DFT results

Pt(111): cyclo[C(CH2)CCHCHCH]* → cyclo[C(CH)CCHCHCH]* + H* by r2SCAN+rVV10//rev-vdW-DF2 (remark: the same calculation in rev-vdW-DF2 missed its lab check) -> activation barrier from the adsorbed reactant 1.00 eV
loss of one O atom from adsorbed CH3CCC(CH3)O to the Mo(110) surface, leaving CH3CCCCH3* and O* by optB88-vdW//rev-vdW-DF2 (remark: the same calculation in rev-vdW-DF2 missed its lab check) -> activation barrier from the adsorbed reactant 0.22 eV, energy of the transition state relative to the gas-phase reactant -4.58 eV
the reaction BOC(CH3)(CHC(CH3)(O))* → acac* + B* on Ir(211), acac: acetylacetonate by RPBE//rev-vdW-DF2 -> activation barrier from the adsorbed reactant 1.03 eV
the reaction TaH3Cp2* → TaH3(Cp)* + (Cp)* on Si-terminated TaSi2(10-12) by rev-vdW-DF2 (remark: this method missed its lab check; it probably has a faster way to split; DFT didn't follow the whole path) -> activation barrier from the adsorbed reactant 0.88 eV, energy of the transition state relative to the gas-phase reactant -0.50 eV